Computed values

orthorhombic HfO₂ in No. 29, Ti-for-Hf substitution next to a Zr-for-Hf substitution, charge -2, spin 1, about C1 symmetry, nucleus: O with 1 Zr at 2.03 Å, 1 Hf at 2.04 Å and 1 Ti at 2.15 Å, 2.15 Å from the atom with the most spin
functional: hybrid DFT (HSE06)
remark: the electron may be partly the host's own; the sign means little, as η is near 1
¹⁷O NQCC: 1.11 MHz
asymmetry parameter η: 0.90

MgO in Fm-3m, Na on Mg's site, charge 0, spin 1/2, about Cs symmetry, nucleus: O with 6 Mg at 2.09 to 2.13 Å, 2.9 Å from the atom with the most spin, mean of 2 alike
functional: r²SCAN on HSE06 geometries
remark: HSE06, which gave the structure, may spread the hole too far; its structure isn't quite that of the measured centre
¹⁷O NQCC: -0.66 MHz
net unpaired spin inside the atomic Voronoi polyhedron: 0.037 electrons

α-Al₂O₃ in No. 167, C-for-Al substitution next to a Hf-for-Al substitution, charge +1, spin 1/2, about C3 symmetry, nucleus: O with 4 Al at 1.84 to 2.00 Å, 3.86 Å from the atom with the most spin, mean of 3 alike
functional: r²SCAN on HSE06 geometries
remark: this charge is never the stable one
¹⁷O NQCC: 2.53 MHz
net unpaired spin inside the atomic Voronoi polyhedron: 0.005 electrons

cubic O₃Y₂ in No. 206, Al-for-Y substitution next to an O-site vacancy, charge -1, spin 1/2, on the Y site with 6 O at a mean 2.28 Å, about C1 symmetry, nucleus: O with 1 Al at 1.80 Å and 3 Y at 2.30 to 2.39 Å, 4.39 Å from the atom with the most spin
functional: hybrid DFT (HSE06)
remark: the sign means little, as η is near 1
¹⁷O NQCC: -0.87 MHz
asymmetry parameter η: 1

tetragonal O₃SrTi in No. 140, Na-for-Sr substitution next to a Na-for-Sr substitution, charge -1, spin 1/2, about C1 symmetry, nucleus: O with 2 Ti at 1.90 to 1.98 Å and 2 Sr at 2.69 to 2.73 Å, 2.72 Å from the atom with the most spin, mean of 2 alike
functional: r²SCAN on HSE06 geometries
remark: this charge is never the stable one; some of the distortion may be the host's own; the sign means little, as η is near 1
¹⁷O NQCC: -1.21 MHz

hexagonal La₂O₃ in No. 164, Zr-for-La substitution next to an O-site vacancy, charge -2, spin 3/2, on the O site with 4 La at a mean 2.39 Å, about C3v symmetry, nucleus: O with 4 La at 2.35 to 2.43 Å, 2.39 Å from the atom with the most spin, mean of 6 alike
functional: r²SCAN on HSE06 geometries
¹⁷O NQCC: 0.58 MHz
net unpaired spin inside the atomic Voronoi polyhedron: 0.044 electrons

HfZrO4 in Pc, N on O's site next to Y on Hf's site, polar orthorhombic phase, Hf and Zr in alternate (001) planes, charge +3, spin 1/2, on the O site with 2 Hf and 1 Zr at a mean 2.11 Å, about C1 symmetry, nucleus: O with 2 Zr at 2.13 to 2.25 Å and 2 Hf at 2.13 to 2.34 Å, 2.53 Å from the atom with the most spin
functional: r²SCAN on HSE06 geometries
¹⁷O NQCC: -1.36 MHz
net unpaired spin inside the atomic Voronoi polyhedron: 0.019 electrons

rutile O₂Ti in No. 136, Pd-for-Ti substitution, charge -2, spin 1, about D2h symmetry, nucleus: O with 3 Ti at 1.95 to 1.96 Å, 4.55 Å from the atom with the most spin, mean of 2 alike
functional: r²SCAN on HSE06 geometries
¹⁷O NQCC: 1.15 MHz
net unpaired spin inside the atomic Voronoi polyhedron: 0.005 electrons

low quartz (O₂Si), As-for-Si substitution next to a Zr-for-Si substitution, charge 0, spin 1/2, about C1 symmetry, nucleus: O with 1 Si at 1.63 Å and 1 As at 1.79 Å, 1.79 Å from the atom with the most spin
functional: r²SCAN on HSE06 geometries
remark: this charge is never the stable one
¹⁷O NQCC: -6.29 MHz
net unpaired spin inside the atomic Voronoi polyhedron: 0.186 electrons

baddeleyite (O₂Zr), Co-for-Zr substitution, charge -2, spin 3/2, about C1 symmetry, nucleus: O with 2 Zr at 1.97 to 2.09 Å and 1 Co at 2.06 Å, 2.06 Å from the atom with the most spin
functional: r²SCAN on HSE06 geometries
¹⁷O NQCC: 0.57 MHz
net unpaired spin inside the atomic Voronoi polyhedron: 0.051 electrons

beta-Ga2O3 in C2/m, Mg on Ga's site next to Zn on Ga's site, charge 0, spin 1, on the Ga site with 4 O at a mean 1.84 Å and the Ga site with 6 O at a mean 2.00 Å, about C1 symmetry, nucleus: O with 3 Ga at 1.86 to 2.00 Å, 2.49 Å from the atom with the most spin
functional: r²SCAN on HSE06 geometries
remark: the ground state is unsure
¹⁷O NQCC: 2.75 MHz
net unpaired spin inside the atomic Voronoi polyhedron: 0.164 electrons

wurtzite OZn, Cu-for-Zn substitution next to a Mg-for-Zn substitution, charge 0, spin 1/2, about C1 symmetry, nucleus: O with 3 Zn at 1.96 to 1.97 Å and 1 Cu at 1.99 Å, 1.99 Å from the atom with the most spin
functional: r²SCAN on HSE06 geometries
¹⁷O NQCC: -1.05 MHz
net unpaired spin inside the atomic Voronoi polyhedron: 0.041 electrons